First-principles data

PET-OMAD-S (machine-learned potential) predicts that MgAg2Sn (P4/mmm) (remark: without LO-TO splitting) has an ω_max(Γ) of 226 cm⁻¹. r2SCAN gives Pb5STe4 (R3m) (remark: without LO-TO splitting) an ω_max(Γ) of 209 cm⁻¹. HSE06+D3 predicts that HOF (P2_12_12_1) (remark: without LO-TO splitting) has an ω_max(Γ) of 3445 cm⁻¹. r2SCAN predicts that SiGe7 (I-42m) (remark: without LO-TO splitting) has an ω_max(Γ) of 389 cm⁻¹. MACE-MPA-0 (machine-learned potential) predicts that Al5As3Bi2 (R3m) (remark: without LO-TO splitting) has an ω_max(Γ) of 348 cm⁻¹. r2SCAN gives wurtzite CdSe (P63mc) (+1.5% uniaxial strain along [11-20], other dimensions held) (remark: without LO-TO splitting) an ω_max(Γ) of 180 cm⁻¹. r2SCAN gives layered perovskite K2SrTa2O7 (remark: without LO-TO splitting) an ω_max(Γ) of 810 cm⁻¹. EAM (force field) predicts that Ti3Mo2Al (P4/mmm) (remark: doubtful: it relaxed to a cell whose proportions differ from the given one's by over 8%; without LO-TO splitting) has an ω_max(Γ) of 269 cm⁻¹.